gas-phase ligand exchange Ir(EtCp)(CO)2 + AlCl3 → IrCl(CO)2 + Al(EtCp)Cl2 by ωB97M-V//ωB97X-D3(BJ) => Eckart tunneling factor at the highest transition state (100 °C) 1, Eckart tunneling factor at the highest transition state (200 °C) 1, Eckart tunneling factor at the highest transition state (300 °C) 1, Eckart tunneling factor at the highest transition state (400 °C) 1
elementary step Si3H8* → SiH3SiH2SiH2* + H* on the Si termination of NiSi2(111) at 15.6 nm⁻² Ni precoverage, 1.15 nm² cell by optB88-vdW//rev-vdW-DF2 (remark: the same calculation in rev-vdW-DF2 missed its lab check on clean surfaces' barriers; an adsorbate has partly split; it may split as it lands) => activation barrier from the adsorbed reactant 0.25 eV